First-principles data

formula & symmetry & case & functional & remark & result & measured \\
\hline
gamma-GaSe & R3m, rhombohedral & (0001) in-plane biaxial strain of -2% & optB88-vdW & - & hole mass (harmonic mean over directions) 0.243 m_e; energy relative to the unstrained cell 6.330 meV/atom; mean in-plane stress, positive in tension -2.128 GPa & GaSe (phase not stated): hole mass = 0.5 m_e (density-of-states, approximate value, p-type, Hall constant) \\
Cu$_{3}$As & I$\bar{4}$3d, cubic & -2.25% uniaxial deformation along [001] & PET-OMAD-S (machine-learned potential) & - & energy relative to the unstrained cell 2.119 meV/atom; uniaxial stress, positive in tension -2.247 GPa & - \\
ordered LiTa$_{0.5}$Nb$_{0.5}$O$_{3}$ & Pmm2, orthorhombic & - & HSE06@PBE & - & calculated band gap 4.44 eV & - \\
Cr4GaAlC2 & P-6m2 & - & PET-OMat-S (machine-learned potential) & - & volume 11.1 Å³/atom & - \\
ordered Mg$_{0.4}$Cd$_{0.2}$Zn$_{0.4}$O & R3m, rhombohedral & +2.25% biaxial strain parallel to (10$\bar{1}$0), zero out-of-plane strain & PBE & - & hole mass (harmonic mean over directions) 0.583 m_e; energy relative to the unstrained cell 10.08 meV/atom; mean in-plane stress, positive in tension 5.480 GPa & - \\
Ti$_{3}$RuNi$_{2}$As$_{3}$ & Amm2, orthorhombic & - & PBE & - & formation energy -0.72 eV/atom & - \\
SnSi4C5 & R3m & +1.5% uniaxial strain along [11-20] & LDA & - & calculated smallest direct gap 2.905 eV & - \\
ordered Ta$_{5}$Ge$_{1.5}$Si$_{1.5}$ & Fmm2, orthorhombic & -1% uniaxial deformation along [100] & r2SCAN & - & lattice constant a 9.210 Å; lattice constant b 12.02 Å; lattice constant c 9.323 Å; density 13.59 g/cm³; mean distance to the nearest neighbour 2.591 Å; shortest distance from Ta to its first shell of neighbours 2.534 Å & - \\
alpha-Ta$_{2}$C & P$\bar{3}$m1, trigonal & (0001) in-plane biaxial strain of -1% & MS2 & doubtful & mean Fermi velocity 4.218 10⁵ m/s & - \\
rutile TiO$_{2}$ & P4$_{2}$/mnm, tetragonal & (001) in-plane biaxial strain of -0.75% & GFN1-xTB (tight binding) & without LO-TO splitting & highest zone-center phonon frequency 684 cm-1 & unstrained TiO2 (rutile, P42/mnm): highest zone-centre phonon = 826 cm⁻¹ (B2g, highest Raman-active mode) \\
MnMg & Pm$\bar{3}$m, cubic & - & WC & not the ground state; doubtful & density of states within about 0.2 eV of the Fermi level 0.831 states/eV per atom; mean Fermi velocity 3.220 10⁵ m/s; spin polarisation near the Fermi level -32.53 % & - \\
Ba$_{2}$TiSnO$_{6}$ & Amm2, orthorhombic & -1% uniaxial deformation along [001] & r2SCAN & - & calculated band gap 2.81 eV & - \\